Computed values

When the (100) face of tetragonal Co2 Pt1 Rh1 (I-4m2) (7.4-Å-thick slab) is calculated with DFT-HSE06, the electronic density of states near the Fermi level (within about 0.2 eV) is 0.329 states/eV per atom, the spin polarization around the Fermi energy is -17.33 % and the largest local magnetic moment (spin contribution) is 2.505 Bohr magnetons.
When the (110) face of tetragonal Fe1 Ti2 (I4/mmm) (12.5-Å-thick slab) is calculated with DFT (LDA), the electronic density of states near the Fermi level (within about 0.2 eV) is 0.969 states/eV per atom.
We ran DFT-PBEsol on the (100) face of tetragonal Pt1 Ru1 Sc1 Sn1 (I-4m2) (4.3-Å-thick slab) and found that its electronic density of states near the Fermi level (within about 0.2 eV) is 0.357 states/eV per atom.
We ran DFT-PBEsol on the (110) face of cubic Al1 Co1 Ni1 Ta1 (F-43m) (4.2-Å-thick slab) and found that its electronic density of states near the Fermi level (within about 0.2 eV) is 1.161 states/eV per atom.